Simulation summary

compound	symmetry	system	functional	remark	result
amorphous InGaZnO4 surface at a coverage of 6.9 OH per nm²	-	O atom (in C3H7AlO; bonded to C and Al, and to Ga of the surface) of the adsorbed product of the step O-H* + O-AlMe(OiPr)* → (O)2Al(OiPr)* + CH4 (earlier: AlMe2(OiPr) monomer binds at O-H and loses Me as CH4), areal coverage of 0.86 per square nanometer	HSE06 ΔSCF on r2SCAN+rVV10 geometries	not checked against measurements; one small patch, and a learned potential made the glass; the surface is metastable, as it has a lower form; the product may have lower forms	ΔE_B(O 1s) relative to gas-phase Al(CH3)2(OiPr) (O bonded to C and Al) 0.24 eV
HfZrO4	Pc	F on O's site next to La on Hf's site, polar orthorhombic phase, Hf and Zr in alternate (001) planes, charge -2, on the O site with 2 Zr at 2.04 to 2.16 Å and 1 Hf at 2.13 Å, atom: O with 2 Zr at 2.06 to 2.29 Å, 1 Hf at 2.18 Å and 1 La at 2.30 Å, 2.3 Å from the defect	r2SCAN ΔSCF	such values missed their lab check	oxygen 1s core-electron binding energy minus its value at the same site in the defect-free lattice -0.64 eV; ΔE_B(O 1s) relative to the perfect-crystal O site average -0.43 eV; initial-state O 1s binding-energy shift with respect to the corresponding site in the pristine crystal -0.58 eV; final-state contribution to the O 1s core-level shift relative to the same site in the perfect crystal -0.06 eV
amorphous In-Ga-Zn oxide (In:Ga:Zn = 3:1:1)	-	O atom (of a hydroxyl; neighbours In at 2.12 Å (which has 6 O), In at 2.25 Å (5 O), In at 2.61 Å (6 O); H at 0.978 Å; 0.98 Å from the defect) at an O vacancy holding two H (charge +2; as one H on metal and a hydroxyl; the missing O was bonded to 1 In and 2 Ga; nearest metals Ga at 1.9 Å, Ga at 2.2 Å, In at 2.8 Å, In at 3.4 Å and In at 3.5 Å)	LAK ΔSCF on r2SCAN geometries	a learned potential made the glass; without the cell's charged background, about 0.2 eV higher per unit of positive charge	O 1s XPS binding energy shift vs. the mean over O atoms in the defect-free film 1.39 eV
(1-100) GaN capped with SiO2	-	O atom (bonded to 3 Si at 1.78 to 1.82 Å; 4.5 Å from the defect's centre; 5.6 Å into the amorphous SiO2 from the interface) at an O vacancy (charge +2; 4.3 Å into the amorphous SiO2 from the interface) in a stack	HSE06 ΔSCF	atoms' shifts narrowly missed their lab check; one small model of the interface; not converged with the cell's size	O 1s chemical shift from the average binding energy in the bulk-like region of the amorphous SiO2 in the absence of the defect 2.95 eV
SiO2(101) (α-cristobalite, OSiMe3: 2.4 nm⁻², OH: 2.4 nm⁻²)	-	O atom (in a molecule with no bond to the surface; bonded to C; accepting an H bond from O) of intact adsorbed tBuCOOH, areal coverage of 0.61 per square nanometer	HSE06 ΔSCF on r2SCAN+rVV10 geometries	not checked against measurements; one of several forms of this termination; at best metastable, as a reacted form is lower	core-level O 1s binding-energy shift (relative to O bonded to C in gaseous tBuCOOH) -0.93 eV
layer of (100)-oriented o-Hf0.5Zr0.5O2 with an amorphous SiO2 underlayer	-	O atom (bonded to 2 Si at 1.70 to 1.75 Å, 1 Zr at 2.33 Å and 1 Hf at 2.59 Å; 2.3 Å from the defect's centre; 0.2 Å into the amorphous SiO2 from the interface) at an O vacancy (charge 0; 0.4 Å into the orthorhombic Hf0.5Zr0.5O2 from the interface) in a stack	r2SCAN ΔSCF on HSE06 geometries	atoms' shifts narrowly missed their lab check; one small model of the interface; the alloy is an ordered stand-in; includes this model's interface dipole	chemical shift of the O 1s line relative to its mean in defect-free orthorhombic Hf0.5Zr0.5O2 2.10 eV
amorphous In-Ga-Zn oxide (In:Ga:Zn = 1:2:1)	-	O atom (neighbours Ga at 1.82 Å (which has 4 O), Ga at 1.94 Å (5 O), In at 2.05 Å (5 O)), defect-free, quenched sample 7	HSE06 ΔSCF on r2SCAN geometries	not checked against measurements; a learned potential made the glass	O 1s XPS binding energy shift vs. the mean over O atoms in the defect-free film -0.14 eV
surface-hydroxylated anatase TiO2(001) (4.7 OH_t/nm²)	-	O atom (in C2H7O3Ti; bonded to C and Ti, and to Ti of the surface) of the adsorbed product of the step O-Ti(OMe)3* + H2O → O-Ti(OH)(OMe)2* + MeOH (earlier: Ti(OMe)4 monomer binds at O-H and loses OMe as MeOH), areal coverage of 0.78 per square nanometer	PBEsol ΔSCF on r2SCAN+rVV10 geometries	not checked against measurements; the real surface's full reconstruction is left out; the product may have lower forms	core-level O 1s binding-energy shift (relative to O bonded to C and Ti in gaseous Ti(OMe)4) 0.28 eV
amorphous Ga-Zn-O with Ga:Zn = 1:2	-	O atom (of a hydroxyl; neighbours Ga at 1.88 Å (which has 4 O), Zn at 1.98 Å (4 O); H at 1.037 Å; 1.04 Å from the defect) at interstitial H (charge +1; as a hydroxyl; nearest metals Ga at 2.3 Å, Zn at 2.4 Å, Ga at 2.4 Å, Ga at 2.6 Å and Zn at 2.7 Å)	r2SCAN ΔSCF	a learned potential made the glass; without the cell's charged background, about 0.2 eV higher per unit of positive charge	O 1s XPS binding energy shift vs. the mean over O atoms in the defect-free film 1.27 eV
amorphous indium gallium zinc oxide with an atomic ratio of In:Ga:Zn = 4:2:3	-	O atom (of those within 4 Å) whose 1s level changes most at an O vacancy (charge 0)	LAK ΔSCF on r2SCAN geometries	not checked against measurements; a learned potential made the glass; some sites may ionize in a larger cell; some sites include a lasting rearrangement of the glass	mean O 1s core-level binding-energy shift over 23 sites (relative to the O mean in the defect-free film) -0.23 eV; E_b(O 1s, lowest of 23 sites) − E_b(O 1s, defect-free film mean) -0.96 eV; O 1s binding energy minus its mean over O atoms in the defect-free film, highest of 23 sites 0.36 eV; 1-standard-deviation spread of the O 1s XPS chemical shift over 23 sites 0.34 eV; ΔE_B(O 1s) relative to the O average in the defect-free film (mean of the 3 sites coordinated to 2 In, 1 Ga and 1 Zn) -0.21 eV; chemical shift of the O 1s binding energy with respect to its average in the defect-free film, averaged over the 4 O atoms bound to 3 In and 1 Zn -0.15 eV
non-crystalline HfO2 layer over a non-crystalline Al2O3 underlayer	-	O atom (bonded to 3 Al at 1.75 to 1.95 Å; 2.4 Å from the defect's centre; 4.5 Å into the amorphous Al2O3 from the other interface) at interstitial H (charge -1; 4.7 Å into the amorphous Al2O3 from the interface) in a stack	r2SCAN ΔSCF on HSE06 geometries	atoms' shifts narrowly missed their lab check; one small model of the interface	O 1s chemical shift from the average binding energy in the bulk-like region of the amorphous Al2O3 in the absence of the defect -0.73 eV
amorphous indium gallium zinc oxide with an atomic ratio of In:Ga:Zn = 1:4:1	-	O atom (neighbours Ga at 1.89 Å (which has 4 O), Ga at 1.96 Å (4 O), Ga at 1.98 Å (4 O), Zn at 2.19 Å (4 O); 3.83 Å from the defect) at an O vacancy (charge +2; the missing O was bonded to 3 Ga; nearest metals Ga at 2.4 Å, Ga at 2.8 Å, Ga at 2.9 Å, Ga at 3.2 Å and Ga at 3.3 Å)	LAK ΔSCF on r2SCAN geometries	not checked against measurements; a learned potential made the glass; includes a lasting rearrangement of the glass; without the cell's charged background, about 0.2 eV higher per unit of positive charge	O 1s XPS binding energy shift vs. the mean over O atoms in the defect-free film 1.26 eV